Pd2InSb (No. 51) by PET-OMat-S (machine-learned potential) → mean atomic volume 19.5 Å³/atom
CaCu5-type LaCu5 by RPBE (remark: doubtful: it includes the strain energy of another functional's geometry) → E_f -0.15 eV per atom [experiment: formation enthalpy -75.7 kJ/mol, or -0.131 eV/atom (298 K)]
CuZn (R-3m), (11-20) surface, 6.6 Å film by DFT (PBEsol) → density of states within about 0.2 eV of the Fermi energy 0.379 states/eV per atom
ordered BiSbSe0.5TeS1.5, ultrathin sheet by r2SCAN+D3(BJ) (remark: doubtful: it includes the strain energy of another functional's geometry) → enthalpy of mixing from the two-dimensional end members Bi2Sb2SeTe5 and Bi2Sb2SeS5 of the same structure type -3.175 meV atom⁻¹
Co4HfZrSi2Ge2 (Amm2) by DFT (PBE) → E_f -0.57 eV per atom
B2 FeCo(110) (No. 221), 5.9 Å film by DFT (PBEsol) → work function Φ 4.98 eV
ordered RuGe0.75Si0.25 (No. 146), Co_Ru (next to 6 Ge, 6 Ru and 1 Si), 1 in 16 by AM05 → calculated energy of the lowest unoccupied state relative to the highest occupied state 0.000 eV
SnSiO4 (Cmmm), N substituting for O (3-fold site), 1 in 16 by HSE06@PBE (remark: doubtful) → calculated maximum gap around the Fermi energy 2.378 eV
ordered InAs0.375P0.125Sb0.5 (No. 156) by PBE+D3(BJ) (remark: doubtful: it includes the strain energy of another functional's geometry) → mixing enthalpy with respect to P3m1 In2PSb and P3m1 In2AsSb -0.104 meV atom⁻¹
CuZnSe2 (R3m) by PET-OMAD-S (machine-learned potential) → c44 13.99 GPa, Poisson's ratio (Voigt–Reuss–Hill average) 0.392, polycrystalline P-wave velocity 3.977 km/s, polycrystalline transverse sound velocity 1.675 km/s, Debye temperature (elastic) 204.5 K
anti-CdCl2-type Cs2O (R-3m) by PBEsol+D3(BJ) → calculated band gap 0.91 eV [experiment: band gap 2.0 eV (approximate)]
HfTi2N3(001) (No. 71), 9.2 Å film by DFT (PBEsol) → density of states within about 0.2 eV of the Fermi energy 0.342 states/eV per atom